Within transition-state theory on r²SCAN+rVV10, the reaction S-S + HCl → S-Cl + H-S of one molecule with one S-S bond in amorphous GeS2 (at one 2.06 Å bond picked as typical, with the attacked S bonded to 1 S and 1 Ge, and the leaving S to 1 S and 1 Ge at an angle of 94° to the bond) (remark: not checked against measurements; a learned potential made the glass; no tunnelling or back reaction) is found to have a log10 of the prefactor in s⁻¹ (including the zero-point term, 25 °C) of 11.7, a log10 of the rate constant in s⁻¹ (once the molecule is beside the bond, 400 °C) of -2.9, a log10 of the rate per bond in s⁻¹ (in equilibrium with the gas at 1 bar, 400 °C) of -6.7, a log10 of the prefactor in s⁻¹ (including the zero-point term, 400 °C) of 11.8, a log10 of the rate constant in s⁻¹ (once the molecule is beside the bond, 900 °C) of 3.4 and a log10 of the rate per bond in s⁻¹ (in equilibrium with the gas at 1 bar, 900 °C) of -1.2.

The reaction Si-H + HBr → Si-Br + H2 of one molecule with one Si-H bond in silicon-rich hydrogenated amorphous silicon nitride (SiN:H) with 13% H (modelled as Si52N56H16) (at one 1.48 Å bond picked for a low transition state, with the attacked Si bonded to 1 H and 3 N, and the leaving H to 1 Si) was studied in transition-state theory on r²SCAN+rVV10 (remark: not checked against measurements; the glass is a bond-switching model; no tunnelling or back reaction), where its log10 of the prefactor in s⁻¹ (including the zero-point term, 25 °C) equals 12.7, its log10 of the rate constant in s⁻¹ (once the molecule is beside the bond, 400 °C) equals 5.0, its log10 of the rate per bond in s⁻¹ (in equilibrium with the gas at 1 bar, 400 °C) equals 0.6, its log10 of the prefactor in s⁻¹ (including the zero-point term, 400 °C) equals 12.8, its log10 of the rate constant in s⁻¹ (once the molecule is beside the bond, 900 °C) equals 8.4 and its log10 of the rate per bond in s⁻¹ (in equilibrium with the gas at 1 bar, 900 °C) equals 2.9.

Within transition-state theory on r²SCAN+rVV10, the reaction Ge-Se + H2O → Ge-OH + H-Se of one molecule with one Ge-Se bond in GeSe glass (breaking one 2.52 Å bond, chosen for its low saddle-point energy, between an attacked Ge with 3 Se ligands and a leaving Se linking 2 Ge at an angle of 89°) (remark: not checked against measurements; a learned potential made the glass; the attacked bond doesn't fully break; a higher saddle may lie on the way; no tunnelling or back reaction) is found to have a log10 of the prefactor in s⁻¹ (including the zero-point term, 900 °C) of 12.6.

The reaction Ge-Se + H2O → Ge-OH + H-Se of one molecule with one Ge-Se bond in GeSe$_2$ glass (for one representative 2.39 Å Ge–Se bond, attacked Ge coordinated by 4 Se, leaving Se by 2 Ge, Ge–Se–Ge angle 78°) was studied in transition-state theory on r²SCAN+rVV10 (remark: not checked against measurements; a learned potential made the glass; the highest of 2 saddles; no tunnelling or back reaction), where its log10 of the prefactor in s⁻¹ (including the zero-point term, 900 °C) equals 9.9.